Calculated properties

PBEsol run on SrScNi2Ga2 (space group P-3m1), on the lattice of SrScPt2Ga2 (remark: doubtful: a control may not isolate what it is meant to, or may not be quite as described) finished: elastic modulus C33 = 72.10 GPa, elastic modulus C44 = 20.70 GPa